Ge3As2Te6 (P63mc) by the RPA on parting layers (on PBEsol's orbitals, with rev-vdW-DF2's spacing and relaxation) -> exfoliation energy per unit area at the RPA level 17.8 meV/Å^2